Task: estimate the DFT-PBE result for W2MoO9 (Cmmm) (ε_biax = +2% in the (010) plane, all other strains zero) (remark: doubtful).
Answer: energy relative to the unstrained cell 16.79 meV/atom

Task: estimate the PET-MAD-S 1.6+D3(BJ) (machine-learned potential) result for titanium orthosilicate (Cmmm) (ε_biax = +1.5% in the (001) plane, all other strains zero).
Answer: energy relative to the unstrained cell 6.730 meV/atom and mean in-plane stress, positive in tension 7.584 GPa